DFT results

## SiH [P-3m1]
r2SCAN+rVV10 results
electrons per atom (filled shells, Si 3p): 2.7
band centre from the valence band top (filled shells, Si 3p): -3.12 eV
electrons per atom (filled shells, H 1s): 1.1
band centre from the valence band top (filled shells, H 1s): -4.53 eV

## Ba2ZnAs2 [Ibam]
r2SCAN+rVV10 results
electrons per atom (filled shells, Ba 5p): 6.0
band centre from the valence band top (filled shells, Ba 5p): -13.36 eV
electrons per atom (filled shells, Zn 3d): 10
band centre from the valence band top (filled shells, Zn 3d): -6.98 eV
electrons per atom (filled shells, As 4s): 1.8
band centre from the valence band top (filled shells, As 4s): -9.80 eV

## ZrCu9In2 [R-3m]
r²SCAN results
electrons per atom (filled shells, Zr 4d): 3.2
band centre from the Fermi level (filled shells, Zr 4d): -2.32 eV
electrons per atom (filled shells, Cu 3d): 9.7
band centre from the Fermi level (filled shells, Cu 3d): -3.16 eV
electrons per atom (filled shells, In 5s): 1.2
band centre from the Fermi level (filled shells, In 5s): -6.01 eV

## Cs2(HTe)(SeH) [Pm]
r2SCAN+rVV10 results
electrons per atom (filled shells, Cs 5p): 6.0
band centre from the valence band top (filled shells, Cs 5p): -7.95 eV
electrons per atom (filled shells, H 1s): 0.8
band centre from the valence band top (filled shells, H 1s): -4.85 eV
electrons per atom (filled shells, Te 5s): 1.8
band centre from the valence band top (filled shells, Te 5s): -9.95 eV

## LiBi2TaS6 [R3]
r²SCAN results
electrons per atom (filled shells, Bi 6s): 1.9
band centre from the valence band top (filled shells, Bi 6s): -10.12 eV
electrons per atom (filled shells, Bi 6p): 2.1
electrons per atom (filled shells, Ta 5d): 3.5
electrons per atom (filled shells, S 3p): 4.7
band centre from the valence band top (filled shells, S 3p): -2.41 eV

## La2TiRh4Si3 [P-4m2]
r²SCAN results
electrons per atom (filled shells, La 5d): 2.2
band centre from the Fermi level (filled shells, La 5d): -2.64 eV
electrons per atom (filled shells, La 4f): 0.2
band centre from the Fermi level (filled shells, La 4f): -2.08 eV
electrons per atom (filled shells, Ti 3d): 2.8
band centre from the Fermi level (filled shells, Ti 3d): -2.16 eV

## Ca3TiTa3N8 [R-3m]
r²SCAN results
electrons per atom (filled shells, Ti 3d): 2.2
band centre from the Fermi level (filled shells, Ti 3d): -4.25 eV
electrons per atom (filled shells, Ta 5d): 2.7
band centre from the Fermi level (filled shells, Ta 5d): -5.03 eV
electrons per atom (filled shells, N 2p): 4.3
band centre from the Fermi level (filled shells, N 2p): -4.15 eV

## CsNaPdSb2 [Cmcm]
r2SCAN+rVV10 results
electrons per atom (filled shells, Cs 5p): 6.0
band centre from the valence band top (filled shells, Cs 5p): -9.24 eV
electrons per atom (filled shells, Pd 4d): 9.4
band centre from the valence band top (filled shells, Pd 4d): -2.48 eV
electrons per atom (filled shells, Sb 5s): 1.7
band centre from the valence band top (filled shells, Sb 5s): -8.88 eV